{"formula": "Hf3NbTa4Ge4", "sg": "Amm2", "xc": "rev-vdW-DF2", "remark": "doubtful: it includes the strain energy of another functional's geometry", "E_mix (ref. HfTaGe and NbTaGe, both I4/mmm) [meV atom⁻¹]": -10.62}